Simulation summary

Within DFT-HSE06, Sc5Pt2Au3PbSn2Bi2 [P6_3mc] is found to have a formation energy of -0.78 eV/atom.
Ca2Ge3O8 [R-3m] was studied in DFT-r2SCAN, where its formation energy equals -2.31 eV/atom.
CoNi7Si8 [P-1] was studied in DFT-r2SCAN, where its formation energy equals -0.47 eV/atom.
Within DFT-r2SCAN, Sc2Au3Al5 [Cmc21] is found to have a formation energy of -0.67 eV/atom.
PdAlGe [F-43m] was studied in DFT-r2SCAN, where its formation energy equals -0.45 eV/atom.
Mo2SiSe4S2 [P-3m1] was studied in r²SCAN+rVV10, where its formation energy equals -0.72 eV/atom.
Within r²SCAN+rVV10, Ca2SnSiO4IBr [P-1] is found to have a formation energy of -2.55 eV/atom.
LiAgS [R-3m] was studied in r²SCAN+D4, where its formation energy equals -0.79 eV/atom.